| compound | system | method | Wiberg bond order of the Rh–N(ring) bond | Wiberg index W_Rh–OH | lowest Rh–O(H2O) WBI | maximum rhodium–water bond order (Wiberg) |
|---|---|---|---|---|---|---|
| aqueous [Rh(C3H4N2)(OH)(H2O)4]²⁺ ion | octahedral, singlet, ligand bound by 1 ring N, protonated at ring N; ligand, in any protonation state: pyrazole | ωB97M-V/SMD//B3LYP-D4 with no outer waters | 0.50 | 0.59 | 0.24 | 0.35 |